HSE06 hybrid DFT predicts that carbon at an interstitial site near the interface of nitrided SiO2 with the polar basal faces of 4H-SiC (5.6 Å into the amorphous SiO2 from interface 1, the Si face, (0001), of 4H-SiC against nitrided SiO2, bonded to 1 O + 1 Si at charge +2, bonded to 1 O + 2 Si at charge -1) (remark: one site in one model; one charge is only metastable; includes a wider rearrangement of the stack; not converged with the cell's size; this method missed its lab check; includes rebonding) has a vertical transition level for charge +2 to +1 above the VBM of 4H-SiC of 2.78 eV, a relaxation energy after the vertical transition from charge +2 to +1 of 3.19 eV and a total mass-weighted displacement, +2/+1 of 11.3 amu^½ Å.